Q: What does r²SCAN give for ZrNiSiP (P4/nmm)?
A: The nearest-neighbour Ni–P distance is 2.27 angstrom, the distance between nearest silicon atoms is 2.53 angstrom and the nearest-neighbour Zr–P distance is 2.72 angstrom.

Task: estimate the HSE result for B2AsP (I-42d).
Answer: computed lowest direct bandgap 2.05 eV and computed band gap including spin-orbit coupling 1.83 eV

Q: What does r²SCAN shifted to the HSE06 gap give for ScNbO4 (Cmmm, no. 65)?
A: The optical absorption edge at 1 μm⁻¹ (direct transitions only) is 4.44 eV, the computed optical absorption onset relative to E_g is 0.81 eV, the optical absorption edge at 10 μm⁻¹ (direct transitions only) is 4.90 eV, the direct absorption coefficient at 589 nm is 0.00 per μm and the limiting efficiency of a 0.5-micrometre-thick solar cell based on the direct absorption spectrum is 0.0 %.

Task: estimate the r²SCAN result for HfNiP (Pnma, no. 62).
Answer: reflectance at a wavelength of 450 nm 44 %, reflectance at a wavelength of 550 nm 48 %, reflectance at a wavelength of 633 nm 52 % and reflectance at a wavelength of 650 nm 52 %

Task: estimate the r²SCAN result for Y4SiSeS2 (P2/m, no. 10).
Answer: 11 component of the elastic stiffness tensor in Voigt notation 151 GPa, 12 component of the elastic stiffness tensor in Voigt notation 43.0 GPa, 13 component of the elastic stiffness tensor in Voigt notation 55.5 GPa, 22 component of the elastic stiffness tensor in Voigt notation 151 GPa, 23 component of the elastic stiffness tensor in Voigt notation 57.3 GPa and 33 component of the elastic stiffness tensor in Voigt notation 134 GPa

Q: What does r²SCAN give for Mg4TaPd15 (P4/mmm, no. 123)?
A: The mean interband ε″ (800–2500 nm) is 47.

Q: What does r²SCAN+rVV10 give for La3ScSb2 (Immm)?
A: The mean interband ε″ (800–2500 nm) is 24.

Task: estimate the r²SCAN result for Sn-119 Moessbauer spectrometry of CaAl2Sn2 (P-3m1, no. 164).
Answer: isomer shift at Sn nuclei (CaSnO3 or SnO2 standard) 1.85 mm/s, Sn Mössbauer ΔE_Q 0.04 mm/s, tin electric field gradient (V_zz) -0.53 ×10²¹ V/m² and electric field gradient asymmetry η at the tin nucleus 0.00

Q: What does r²SCAN give for NiPd2Cu (P4/mmm, no. 123)?
A: The reflectance at a wavelength of 450 nm is 59 %, the reflectance at a wavelength of 550 nm is 64 %, the reflectance at a wavelength of 633 nm is 68 % and the reflectance at a wavelength of 650 nm is 69 %.

Task: estimate the r²SCAN result for BaBiF5 (Pbcm, no. 57).
Answer: heat of formation -3.28 eV per atom

Q: What does r²SCAN+U+rVV10 give for Cr(NH3)4(OH)Cl2·2H2O (P-1, no. 2)?
A: The total magnetic moment per atom is 0.11 Bohr magnetons per atom.

Task: estimate the r²SCAN result for Sr3Au2Sn (P4/mmm).
Answer: mean atomic volume 29.3 Å³ per atom

Task: estimate the r²SCAN+U result for BiCu3O4 (Pm-3n).
Answer: magnetic polarization J 0.25 T and spin polarization at the Fermi level -100 %

Q: What does r²SCAN give for Zn2SiO4-IV?
A: The slope of E_g versus pressure is 36.9 meV/GPa, the computed band gap volume deformation potential is -4.38 eV, the computed a_V (lowest direct gap) is -3.56 eV and the bulk modulus (K) is 119 GPa.

Q: What does r²SCAN give for Pd5AuZn4 (P4/mmm, no. 123)?
A: The plasma energy is 6.73 eV, the RMS Fermi velocity is 10.5 ×10⁵ m/s, the ρλ is 12.0 ×10⁻¹⁶ Ω m², the smallest intraband plasma frequency is 6.35 eV, the highest plasma frequency ω_p in any direction is 7.45 eV and the product of resistivity and electron mean free path along the most favourable axis is 10.2 ×10⁻¹⁶ Ω m².

Task: estimate the r²SCAN+rVV10 shifted to the HSE06 gap result for Cs2KNp3S8 (R3m).
Answer: refractive index at 589 nm (E ⊥ c) 2.24 and refractive index at 589 nm for light polarized along c 2.22